rock-salt NTi [#225] by DFT (LDA) => mean density of states in a window of roughly ±0.4 eV centred on E_F 0.395 states/eV per atom, maximum phonon frequency at Γ (simulation cell) 584.5 1/cm
hexagonal C2NNb3 [#182] by DFT-PBEsol => mean density of states in a window of roughly ±0.4 eV centred on E_F 0.439 states/eV per atom, NbN–NbC mixing energy (P63/mmc endmembers as reference) -8.927 meV/atom
Mg2Pb [Fm-3m] by revTPSS => mean density of states in a window of roughly ±0.4 eV centred on E_F 0.161 states/eV per atom
cubic CGe3Si4 [#215] by optB88-vdW => mean density of states in a window of roughly ±0.4 eV centred on E_F 0.077 states/eV per atom